Calculated properties

crystal, system, method, remark, result
an O vacancy in amorphous InGaZnO4 (cooled at 3 K/ps), 168-atom sample no. 4, HISS + transition-state theory with r2SCAN prefactors, a learned potential made the glass; not checked against measurements, "log D (base 10, D in cm²/s) at 300 °C with EF pinned at the CBM and trapping in the 0 charge state -19.2"
clean (111)-oriented platinum surface, "one impact of a neutral 6.8 eV Xe atom, incident at 30° from the normal, on a line that passes 0.68 Å from Pt at the top and 1.95 Å from Pt at the top, slab at 0 K, depths below the host's highest atom, negative above it", r2SCAN molecular dynamics, "one trajectory, not a mean", projectile depth position (t = 1.3 fs) -4.28 Å; projectile depth position (t = 24 fs) -3.65 Å; projectile depth position (t = 44.4 fs) -3.08 Å; projectile depth position (t = 65 fs) -2.52 Å; projectile depth position (t = 87.3 fs) -1.99 Å; projectile depth position (t = 98 fs) -1.84 Å
SiO2/GaN (polar faces), N atom (bonded to 4 Ga at 1.89 to 2.17 Å; 1.9 Å from the defect's centre; 1.2 Å into the GaN from the interface at the Ga face (0001) of GaN) at a Ga dangling bond (backed by three N) (charge +1; 1.1 Å into the GaN from the interface at the Ga face (0001) of GaN) in a stack, hybrid DFT (HSE06), one small model of the interface, IAO partial charge on N in the ground state -0.82 e
surface reaction HCOOH_ads → HCO_ads + OH_ads on Mo(110) with a Br precoverage of 5.3 × 10¹⁴ atoms/cm², 1.12 nm² cell, rev-vdW-DF2, "not checked against measurements; the layer rearranges into a higher form than its reference, and a lower one may exist", reaction energy with each species adsorbed separately -1.36 eV
"H-transfer step from adsorbed HCOOH to the W(110) surface, HCOOH* → COOH* + H*", -, optB88-vdW//rev-vdW-DF2, the same calculation in rev-vdW-DF2 missed its lab check, barrier height from the adsorbed reactant to the transition state 0.59 eV; saddle-point energy with respect to the gaseous reactant -1.22 eV
"GeHF2-GeH3 + HF reaction in water (Ge-Ge cleavage, Ge cluster model)", "3 further explicit waters, etchant at 1 mol/L, associative path", ωB97M-V/C-PCM//B3LYP-D4, this method missed its lab check; the vibrations don't confirm a saddle; ωB97M-V's barriers for Ge and SiGe are far above those from measured etch rates, maximum Gibbs energy rise from the reactants or any minimum to a later transition state at 25 °C 168.4 kJ/mol; log10(k_Eyring/s⁻¹) per bond at 25 °C with 1 mol/L etchant -16.7
amorphous In2O3, "O atom (bonded to 3 In; 3.48 Å from the defect) at interstitial H (charge +1; as a hydroxyl; nearest metals In at 2.6 Å, In at 2.6 Å, In at 2.8 Å, In at 2.8 Å and In at 3.5 Å)", HSE06 on r2SCAN geometries, such values missed their lab check; a learned potential made the glass, ¹⁷O QCC (C_Q) 5.21 MHz
CuI(110), "reaction Cu* + I* + HNMe2(g) → Cu(NMe2)* + HI(g) at a top Cu atom (originally bonded to 3 I), 1.52 nm² cell", HSE06-D3(BJ)//r2SCAN+rVV10, not checked against measurements; includes a rearrangement of the surface, reaction energy of the ligand uptake step 2.22 eV